Q: What does r2SCAN+U fit to orders, Monte Carlo give for CrMn2O6 (space group P-1) (transition: Néel)?
A: The Néel temperature from energy mapping is 144 K.

Task: estimate the r2SCAN result for O9Sr5Ti2 (space group I4/mmm).
Answer: net spin moment 0.0 μB/atom

Task: estimate the r2SCAN+rVV10 result for Cs2GeHgTe4 (space group I-42m).
Answer: crystallographic density D_x 5.76 g/cc, energy relative to competing phases -3 meV per atom and cohesive energy E_c 2.71 eV atom⁻¹

Q: What does r2SCAN give for K5Na7O6 (space group C2)?
A: The crystallographic density D_x is 2.45 g/cc and the energy relative to competing phases is 61 meV per atom.